Calculated properties

PET-OMAD-S (machine-learned potential) gives ordered Ge0.875Sn0.125 (space group Pmn2_1, No. 31) a bulk modulus of 58 GPa.
PBE+D3(BJ) gives K2Na2OBr2 (space group I4/mmm, No. 139) (remark: doubtful: it includes the strain energy of another functional's geometry) a formation energy of -1.53 eV per atom.
PBEsol gives Ti3Mo3Co7 (space group R3m, No. 160) a volume of 12.2 Å³ per atom.
PBEsol gives Ba2CaWS6 (space group I4/m) (+3% biaxial strain in the (100) plane) a volume of 25.1 Å³ per atom.
PBE predicts that LaLuAl2O6 (space group I-42m) (+1.5% biaxial strain in the (001) plane, other dimensions held) has a mean distance to the nearest neighbour of 2.016 Å, a shortest distance from Al to its first shell of neighbours of 1.891 Å and a longest distance from Al to its first shell of neighbours of 1.953 Å.
PBE predicts that cubic CsO4Cl has a calculated band gap of 5.33 eV.
When LiAlO2 (P41212) is measured, the formation enthalpy is -1188.7 kJ/mol (γ, 298.15 K, solution calorimetry). PBEsol predicts that LiAlO2 (lithium metaaluminate) (space group P4_12_12, No. 92) has a formation energy of -2.79 eV per atom.
PBE predicts that Ti4Mo2CN (space group P-3m1, No. 164) has a density of states within about 0.2 eV of the Fermi level of 0.911 states/eV per atom.